Crystal & Symmetry & experiment & Method & Result \\
\hline
Y3GaSi3 & Imm2 & - & r²SCAN & density 4.75 g/cm³; energy above competing phases 13 meV/atom; cohesive energy 4.99 eV/atom; states at Fermi level 0.36 per eV per atom \\
tetragonal FeLi₂O₄Sc & No. 119 & - & r²SCAN+U & density 3.90 g/cm³; energy above competing phases 10 meV/atom \\
6H-perovskite Ba₃O₉Sb₂Zn & - & - & r²SCAN & density 6.64 g/cm³; energy above competing phases -31 meV/atom; cohesive energy 4.84 eV/atom \\
hexagonal GdGeZn & No. 194 & - & r²SCAN+rVV10 & density 8.05 g/cm³; energy above competing phases -68 meV/atom; cohesive energy 4.10 eV/atom; states at Fermi level 0.17 per eV per atom \\
orthorhombic Fe₄₈Sn₁₅Zn & No. 42 & - & r²SCAN & density 8.36 g/cm³; energy above competing phases 64 meV/atom; cohesive energy 4.22 eV/atom; states at Fermi level 0.46 per eV per atom \\
Be3N2 & Ia-3 & density 2.73 g/cm³ (cubic D5_3) & r²SCAN+rVV10 & density 2.75 g/cm³; energy above competing phases -1242 meV/atom; cohesive energy 5.51 eV/atom \\
monoclinic Al₁₅O₄₈PtW₈ & No. 5 & - & HSE & density 7.00 g/cm³; energy above competing phases 91 meV/atom \\
triclinic O₄₈Pb₁₆WZr₁₅ & No. 1 & - & r²SCAN & density 8.10 g/cm³; energy above competing phases 59 meV/atom; cohesive energy 6.07 eV/atom; states at Fermi level 0.00 per eV per atom \\
Sr5Sn2Bi & I4/mcm & - & r²SCAN & density 4.87 g/cm³; energy above competing phases -4 meV/atom; cohesive energy 3.10 eV/atom; states at Fermi level 0.06 per eV per atom \\
WSe11F72 & P-3 & - & optB86b-vdW & density 3.41 g/cm³; energy above competing phases 1 meV/atom \\
triclinic P₂PtSi₃ & No. 1 & - & r²SCAN+rVV10 & density 5.54 g/cm³; energy above competing phases -59 meV/atom; cohesive energy 5.07 eV/atom \\
hexagonal Ge₃Hf₅ & No. 193 & - & r²SCAN+rVV10 & density 12.27 g/cm³; energy above competing phases 8 meV/atom; cohesive energy 6.47 eV/atom; states at Fermi level 0.36 per eV per atom \\
Zr2Ni6Cu & C2/m & - & r²SCAN & density 8.64 g/cm³; energy above competing phases 29 meV/atom; cohesive energy 5.16 eV/atom; states at Fermi level 0.69 per eV per atom \\
orthorhombic GeLa₄Ni₃ & No. 25 & - & r²SCAN & density 7.07 g/cm³; energy above competing phases 43 meV/atom; cohesive energy 4.63 eV/atom; states at Fermi level 0.77 per eV per atom \\
C15 ScAl2 & Fd-3m & density 3.017 g/cm³ (X-ray density) & r²SCAN+rVV10 & density 3.06 g/cm³; energy above competing phases -51 meV/atom; cohesive energy 4.43 eV/atom; states at Fermi level 0.57 per eV per atom \\
orthorhombic Ca₅F₂₂Zr₃ & No. 18 & - & r²SCAN+rVV10 & density 4.12 g/cm³; energy above competing phases -10 meV/atom; cohesive energy 5.84 eV/atom \\